compound & system & functional & remark & result \\
\hline
Al_Hf–V_O pair at the 180° (100) DW in polar o-phase HfO$_{2}$ (Pca2_1) & with the tetragonal pattern reversed and the polar layers in register, charge +1, defect at (0, 0, 0) and (-0.25, -0.25, 0.25) of the non-polar parent's cell, 3-fold O site, one defect per 51 Å² of wall, wall moving with oxygen crossing the cation plane & HSE06 on r2SCAN+rVV10 geometries & not checked against measurements; the wall slides freely from some places; a well on the path isn't counted; uncorrected for its images' field, which can attract the wall & overall activation energy for the domain wall to cross the defect, easier direction 0.879 eV; overall DW propagation barrier across the defect site (harder direction) 1.079 eV \\
Si in place of Hf at the 180° domain wall on (010) in polar orthorhombic (Pca21) HfO2 & with the tetragonal pattern kept and the polar layers in register, charge 0, defect at (0, 0, 0) of the non-polar parent's cell, one defect per 53 Å² of wall, wall moving with oxygen staying in its cation tetrahedron & PBEsol on r2SCAN+rVV10 geometries & not checked against measurements; the wall slides freely from some places & overall activation energy for the domain wall to cross the defect, easier direction 1.008 eV; overall DW propagation barrier across the defect site (harder direction) 1.009 eV \\
substitutional Al atom occupying the Hf site at the (011) wall between head-to-tail 90° domains in polar orthorhombic Hf$_{0.5}$Zr$_{0.5}$O$_{2}$ (Pca21) & a twin that exchanges b and c, by the operation (a,c,b), cations ordered in planes that alternate along a, charge -1, defect at (0, 0, 0) of the non-polar parent's cell, one defect per 75 Å² of wall, wall moving with oxygen staying in its cation tetrahedron & HSE06 on r2SCAN+rVV10 geometries & not checked against measurements; the periodic cell distorts the wall's potential step; the wall slides freely from some places; uncorrected for its images' field, which can attract the wall & overall activation energy for the domain wall to cross the defect, easier direction 0.281 eV; overall DW propagation barrier across the defect site (harder direction) 0.324 eV \\
B_Al–Sc_Al complex at a (21$\bar{3}$0)-oriented 180° domain wall in wurtzite-phase AlN & IDB* wall with one kink per 2.5 unit cells, moving by kink propagation, q = 0, defect sites (0.333, 0.667, 0) and (-0.333, 0.333, -0.5) in the non-polar parent cell, wall area per defect 82 Å² & r2SCAN+rVV10 & not checked against measurements & overall activation energy for the domain wall to cross the defect, easier direction 1.185 eV; overall DW propagation barrier across the defect site (harder direction) 1.337 eV; DW migration barrier, defect-free, same wall area 1.025 eV \\